{"formula": "SnPd6Te2", "sg": "P-62m", "case": "(10-10)-oriented surface, 12.9 Å slab", "xc": "LDA", "computed band gap [eV]": 0.00}
{"formula": "InSc2LuYN5", "sg": "C2", "xc": "PBEsol", "formation energy [eV/atom]": -1.54}
{"formula": "AlInCu2Te4", "sg": "I-4", "case": "point defect Ge_In, substituted fraction x = 1/5", "xc": "PBEsol", "remark": "doubtful: the k-mesh, or the interpolation on it, may be too coarse", "net spin moment of the cell [μB]": 0.233, "largest spin moment on one atom [μB]": 0.025}
{"formula": "SrPtAuSn2", "sg": "P4/nmm", "case": "(100) surface, 7.0 Å film", "xc": "PBEsol", "remark": "doubtful: the cell's symmetry or starting geometry may have kept it from a lower structure", "work function [eV]": 3.93}
{"formula": "Nb2Ta4C5", "sg": "C2/m", "xc": "PBEsol", "computed band gap [eV]": 0.00}
{"formula": "PtAl15Fe16", "sg": "Fm-3m", "xc": "PBEsol", "lattice constant a [Å]": 11.40}
{"formula": "GaRh7", "sg": "Fm-3m", "case": "point defect Zn_Ga, substituted fraction x = 1/4", "xc": "r2SCAN+D3(BJ)-ATM", "substitution energy [eV]": 0.68}
{"formula": "B2NP", "sg": "R3m", "case": "(11-20)-oriented surface, 5.8 Å slab", "xc": "HSE06", "remark": "doubtful: it includes the strain energy of another functional's geometry", "surface energy [J/m2]": -0.46}
{"formula": "ThCdNAs", "sg": "R-3m", "case": "S substituting for N, 1 in 8", "xc": "PBEsol", "net spin moment of the cell [μB]": 0.926, "largest spin moment on one atom [μB]": 0.051}
{"formula": "Pd3Au8", "sg": "C2/m", "case": "neutral Au vacancy (site 1 of 4), 33-atom cell", "xc": "HSE06", "density of states within about 0.4 eV of the Fermi level [states/eV per atom]": 0.229}
{"formula": "Pt3Mg5", "sg": "I4/mcm", "xc": "PBEsol", "formation energy [eV/atom]": -0.66}
{"formula": "Ni4Nb3Ta", "sg": "I4mm", "xc": "PBEsol", "bulk modulus [GPa]": 215}